Computed values

With r2SCAN+SOC, we obtain for a (0001)-oriented surface of In₃Ir₂ (space group #164) (22.0-Å-thick slab) a work function φ of 4.38 eV.
Calculations on a (100)-oriented surface of ordered Ta₀.₅Nb₀.₅N (space group #44) (8.7-Å-thick slab) with GGA-PBEsol (remark: doubtful) yield a work function φ of 4.81 eV.
With SCAN+rVV10, we obtain for a (010)-oriented surface of Ir₂Ti (space group #65) (5.9-Å-thick slab) a work function φ of 5.31 eV.
With r²SCAN, we obtain for a sheet of Hf2V2S4Te3Se (remark: doubtful) a work function φ of 5.41 eV.
With r2SCAN+SOC, we obtain for a (001)-oriented surface of ordered Ba₀.₅Sr₀.₅ (space group #227) (9.6-Å-thick slab) a work function φ of 2.40 eV.
With r²SCAN, we obtain for the (11-20) surface of BaLaPd2P2 (space group P-3m1) (10.5 Å film) a work function φ of 3.40 eV.
Calculations on a (100)-oriented surface of NiBaSi (space group #129) (6.0-Å-thick slab) with GGA-PBEsol yield a work function φ of 2.65 eV.
Calculations on a (112̄0)-oriented surface of GaZnAg₂Sc₄ (space group #166) (4.7-Å-thick slab) with r²SCAN yield a work function φ of 3.78 eV.
With optB88-vdW, we obtain for the (11-20) surface of SrCu (space group R-3m) (4.3 Å film) a work function φ of 2.90 eV.
With GGA-PBEsol, we obtain for a (001)-oriented surface of CuBa₂O₄ (space group #139) (6.4-Å-thick slab) a work function φ of 3.29 eV.
With DFT-LDA, we obtain for a (101)-oriented surface of GaRhSr (space group #129) (11.2-Å-thick slab) a work function φ of 3.42 eV.
With r2SCAN-L, we obtain for a (001)-oriented surface of ZnSr (space group #62) (9.3-Å-thick slab) a work function φ of 2.64 eV.